First-principles data

[r²SCAN + one-dimensional multiphonon theory with HSE06 coupling] monoclinic ZrO₂, Mn_Zr center, total magnetic moment 4 μB for q = +1 and 3 μB for q = 0 (remark: the spin is unsure; the host also self-traps holes; from an extrapolated curve; such values missed their lab check badly, and real capture can be far faster): direct multiphonon capture cross-section at 300 K (hole capture at charge 0) = 5e-17 cm²